Task: estimate the transition-state theory on r2SCAN+rVV10 (no better than guessing on published processes) result for the initial uptake of (cyclopentadienyl)tris(dimethylamido)hafnium with no inhibitor on bare TiC(100) versus amorphous SiO2 with 4.1 OH per nm² (precursor at 10 Pa) (remark: this method missed its lab check on sticking probabilities; first steps on ideal surfaces, not a film's selectivity; one patch of a glass that a learned potential made; the limits are for a further step that takes 1 s or no time; the slab has a lower form; this approach missed its lab check on selectivity; uptake on TiC(100) is rough).
Answer: lower bound on log10 of the TiC(100):SiO2 uptake-rate ratio at 150 °C -1.6, lower bound on log10 of the TiC(100):SiO2 uptake-rate ratio at 250 °C -5.8, lower bound on log10 of the TiC(100):SiO2 uptake-rate ratio at 350 °C -8.7, upper limit of log10 of the uptake rate on TiC(100) over that on SiO2 at 150 °C 0.0, upper limit of log10 of the uptake rate on TiC(100) over that on SiO2 at 250 °C -0.3 and upper limit of log10 of the uptake rate on TiC(100) over that on SiO2 at 350 °C -1.7